{"compound": "the reaction CH3NH* → CH2NH* + H* on Mo(111)", "method": "harmonic transition-state theory on optB88-vdW//rev-vdW-DF2", "remark": "the same calculation in rev-vdW-DF2 missed its lab check on barriers", "log10 of the forward rate constant in s⁻¹ at 200 °C": 5.9, "log10 of the forward rate constant in s⁻¹ at 300 °C": 7.0, "log10 of the forward rate constant in s⁻¹ at 400 °C": 7.9, "log10 of the site-normalized backward rate constant in s⁻¹ at unit coverages, 300 °C": 4.9}
{"compound": "gas-phase dissociative electron attachment e⁻ + Ir(chd) → Ir⁻ + chd", "system": "chd: 1,3-cyclohexadiene", "method": "CCSD(T)//ωB97X-D3(BJ)", "remark": "not checked against measurements; some of this molecule's thresholds have a large triples correction", "thermodynamic threshold (T = 0 K) [eV]": 0.80}
{"compound": "the reaction CH2CH* → CH2* + CH* on Ru(0001)", "method": "optB88-vdW//rev-vdW-DF2", "remark": "not checked against measurements", "reaction energy with each species adsorbed separately [eV]": -0.33}
{"compound": "Ti(HBr)NBr adsorbate on the N/Ti-terminated TiN(100) facet", "method": "rev-vdW-DF2", "net charge of the adsorbed species by Bader analysis [e]": -0.49, "work function change upon adsorption at one adsorbate per 1.07 nm² [eV]": 0.58, "wavenumber of the stiffest harmonic adsorbate mode [cm⁻¹]": 1577}
{"compound": "Si(100)-(2×1), with one H on each dimer atom", "system": "reaction Si-H* + Si2H6 → Si-SiH3* + SiH4 (ligand exchange on a hydrogen-ended surface), 1.18 nm² cell", "method": "transition-state theory on r²SCAN+rVV10", "remark": "not checked against measurements", "log10 reaction rate (s⁻¹ per free site, from the gas, 1 Torr, 100 °C)": -23.0, "log10 reaction rate (s⁻¹ per free site, from the gas, 1 Torr, 200 °C)": -17.7, "log10 reaction rate (s⁻¹ per free site, from the gas, 1 Torr, 300 °C)": -14.2, "log10 reaction rate (s⁻¹ per free site, from the gas, 1 Torr, 400 °C)": -11.8, "log10(k/s⁻¹) from the adsorbed state at 100 °C": -16.3, "log10(k/s⁻¹) from the adsorbed state at 200 °C": -10.2}
{"compound": "gas-phase reaction AlH2(Me-amd) → AlH(CH3NC(CH2)NCH3) + H2", "system": "Me-amd: N,N'-dimethylacetamidinate", "method": "r²SCAN+rVV10//PBE0-D3(BJ)", "remark": "the same calculation in ωB97M-V missed its lab check", "Δ_rH(298 K) [kJ mol⁻¹]": 157.8}
{"compound": "gaseous pyrrole", "system": "N atom (bonded to H and 2 C), free molecule", "method": "r²SCAN+rVV10", "N–H bond length [angstrom]": 1.00, "N–C bond length [angstrom]": 1.37}
{"compound": "W(110) (clean surface)", "system": "trimethylaluminium adsorbed on a full inhibitor layer of aniline (bound by aniline → C6H6N* + ½ H2; 2.0 per nm²), surface cell area 1.48 nm², p = 10 Pa", "method": "transition-state theory on optB88-vdW//r²SCAN+rVV10", "remark": "not checked against measurements; with estimated vibrations", "log₁₀ of the equilibrium fractional surface coverage of the undissociated molecule at 250 °C, reactions excluded": -3.9}
{"compound": "gas-phase electron-impact dissociative ionization ZrFCl2 + e⁻ → Cl⁺ + ZrFCl + 2e⁻", "method": "B2GP-PLYP-D3(BJ)//ωB97X-D3(BJ)", "remark": "not checked against measurements", "thermodynamic threshold (T = 0 K) [eV]": 18.26}
{"compound": "Ta5Ge3", "space_group": "I4/mcm", "system": "r2SCAN lattice parameters and atomic positions", "method": "DFT-PBEsol", "product of bulk resistivity and electron mean free path for current along a, with constant mean free path [×10⁻¹⁶ Ω m²]": 26.7, "ρ₀λ product along c (constant mean free path approximation) [×10⁻¹⁶ Ω m²]": 22.3, "resistivity times electron mean free path (same λ for all states, from the directional mean of the conductivity) [×10⁻¹⁶ Ω m²]": 25.0}
{"compound": "amorphous InGaZnO_x (In/Ga/Zn molar ratio 5/1/3)", "system": "O atom (bonded to 1 In, 1 Ga and 1 Zn; 3.23 Å from the defect) at interstitial H (charge -1; as H on metal; nearest metals In at 1.8 Å, In at 2.3 Å, In at 2.4 Å, Zn at 2.7 Å and In at 3.4 Å)", "method": "DFT (r2SCAN)", "remark": "such values missed their lab check; a learned potential made the glass; usually not the lowest form at this charge; includes a lasting rearrangement of the glass", "NQCC C_Q for ¹⁷O [MHz]": 4.45, "quadrupolar asymmetry parameter η_Q": 0.56}
{"compound": "polar o-Hf0.5Zr0.5O2 with 6.25% of the cations replaced by Y and 1.56% of the O sites left vacant as compensation", "system": "Hf15Zr15Y2O63 SQS (one configuration), (001) film, in-plane strain +1% biaxial, single domain, long axis labelled 1, polarization axis labelled 3 with its sense taken from the fluorite parent", "method": "DFT-PBEsol", "remark": "not checked against measurements", "effective thin-film piezoelectric coefficient d33,f (substrate-clamped, along the surface normal) [pm/V]": -4.58}